Task: estimate the r2SCAN+rVV10//rev-vdW-DF2 result for the reaction Ru(cymene)(chd)(g) + 69/4 O2(g) → Ru(s) + 16 CO2(g) + 17/2 H2(g) + 5/2 H2O(g) (chd: 1,3-cyclohexadiene, cymene: p-cymene) (remark: this method missed its lab check, putting depositions too far uphill).
Answer: reaction energy without zero-point or thermal corrections -66.37 eV, reaction free energy at 200 °C with each gas at 1 bar -72.41 eV, reaction free energy at 300 °C with each gas at 1 bar -73.43 eV and reaction free energy at 400 °C with each gas at 1 bar -74.49 eV

Q: What does RPBE//rev-vdW-DF2 give for the reaction Ni(acac)2(g) + 16 H2O(g) → Ni(s) + 10 CO2(g) + 23 H2(g) (acac: acetylacetonate) (remark: this method missed its lab check, putting depositions too far uphill)?
A: The reaction energy without zero-point or thermal corrections is 7.34 eV, the reaction free energy at 200 °C with each gas at 1 bar is -5.34 eV, the reaction free energy at 300 °C with each gas at 1 bar is -7.10 eV and the reaction free energy at 400 °C with each gas at 1 bar is -8.93 eV.